Compound, Space group, System, experimental value, Functional, Remark, Formation energy [eV atom⁻¹]
Ba2SnGeO6, P21, -, -, MS2, doubtful: it includes the strain energy of another functional's geometry, -2.3
Zr2PdZn2, P4/mbm, -, -, DFT (PBEsol), -, -0.4
Ti3NiAl6, Amm2, -, -, MACE-MPA-0 (machine-learned potential), -, -0.3
Zr3WN6, Cmc21, -, -, PET-OMat-S (machine-learned potential), -, -1.3
LaRuNiAs2, P4/nmm, -, -, DFT (PBEsol), -, -0.9
Ti2Ru5Al3, P2/m, -, -, PET-OMat-S (machine-learned potential), -, -0.7
SrAgP, P63/mmc, -, -, HSE06 hybrid DFT, -, -0.8
Y2Cu6Al, P-3m1, -, -, r2SCAN meta-GGA, -, -0.3
Cu3Ru3Nb2, P-3m1, -, -, DFT (PBEsol), -, -0.1
VPt4, I4/m, -, -, r2SCAN meta-GGA, -, -0.4
MgBe2Zn2S5, R3m, -, -, HSE06 hybrid DFT, -, -1.1
Sn2Si3GeSe12, P1, -, -, PET-MAD-S 1.6+D3(BJ) (machine-learned potential), -, -0.4
CaLa2O2, I4/mmm, -, -, DFT-LDA, -, -2.3
ScTe3, Cmcm, "sheet, 1 layer", -, PET-OMat-S (machine-learned potential), doubtful: it includes the strain energy of another functional's geometry, -0.7
Y2PdAs2, P63mc, -, -, PET-OMat-S (machine-learned potential), -, -1.3
CuTeSe, P213, -, -, DFT (PBEsol), -, -0.1
La2SiO5 (lanthanum oxyorthosilicate), P21/c, -, -, DFT (PBEsol), -, -3.4
ordered Hf0.75Zr0.25SeH2, R3m, -, -, WC, -, -0.9
PdGaO2, P63/mmc, -, -, DFT (PBEsol), -, -1.3
Sc4NbCo5, P4/mmm, -, -, PET-OMat-S (machine-learned potential), -, -0.3
TiNi5, F-43m, -, -, optB88-vdW, -, -0.3
RbFeS2, C2/c, -, -, DFT-LDA, doubtful: it includes the strain energy of another functional's geometry, -0.9
Ni3AuIn8, Ibam, -, -, r2SCAN meta-GGA, -, -0.1
TiAgIn, C2/m, -, -, DFT (PBEsol), -, -0.1
Rh3Cu4, I4/mmm, -, -, r2SCAN meta-GGA, -, 0.1
ZnAs2, P21/c, -, "formation enthalpy = -7.6 kcal/mol, or -0.11 eV/atom (298 K)", PET-OMat-S+D3(BJ) (machine-learned potential), -, -0.1
Ni2Cu7, P-31m, -, -, PET-OMat-S (machine-learned potential), -, 0.0
Ca2Pd2Bi, P4/mbm, -, -, r2SCAN+rVV10+SOC, -, -0.7
MnSbTe, P3m1, -, -, HSE06 hybrid DFT, doubtful: it includes the strain energy of another functional's geometry, -0.1
AuCu2SiS4, I-42m, -, -, r2SCAN-L, doubtful: it includes the strain energy of another functional's geometry, -0.4
Mn2Pt3Ni5, P4/mmm, -, -, HSE06 hybrid DFT, doubtful: it includes the strain energy of another functional's geometry, -0.2
Ru2CoCu, P-6m2, -, -, HSE06 hybrid DFT, doubtful: it includes the strain energy of another functional's geometry, 0.3